Calculated properties

perovskite SrTiO3, (111) film at +2% biaxial strain, space group Cc, pseudocubic axes a ≤ b ≤ c by r2SCAN+rVV10 (remark: this method missed its lab check; functionals give different space groups; the cell is polar, so this may be a frozen ferroelectric's response; r2SCAN+rVV10 missed a lab check of how strain shifts anatase's soft mode; omits the quantum motion that keeps real SrTiO3 non-polar) -> soft-mode share of the ionic permittivity along a 0.14, soft-mode share of the ionic permittivity along b 0.31, soft-mode share of the ionic permittivity along c 0.31
rutile cell of 8 TiO2 formula units in which 1 Be and 1 W occupy Ti sites, lowest arrangement found, stress-free, space group P1, the ideal rutile cell's axes a ≤ b by r2SCAN+rVV10 (remark: this method missed its lab check; the rutile cell is partly reconstructed; the cell is polar, so this may be a frozen ferroelectric's response; undoped rutile TiO2 comes out much too soft) -> soft-mode share of the ionic permittivity along a 0.19
Ruddlesden-Popper phase Sr3Ti2O7, (001) film at -1% biaxial strain, space group I4/mmm, the ideal Ruddlesden-Popper cell's axes a ≤ b by DFT-LDA (remark: the same calculation in r2SCAN+rVV10 missed its lab check; its symmetry isn't settled; r2SCAN+rVV10 missed a lab check of how strain shifts anatase's soft mode) -> soft-mode share of the ionic permittivity along a 0.62, soft-mode share of the ionic permittivity along b 0.62
perovskite-phase BiAlO3, stress-free, space group R3c, pseudocubic axes a ≤ b ≤ c by r2SCAN+rVV10 (remark: this method missed its lab check; the cell is polar, so this may be a frozen ferroelectric's response) -> soft-mode share of the ionic permittivity along a 0.22, soft-mode share of the ionic permittivity along b 0.22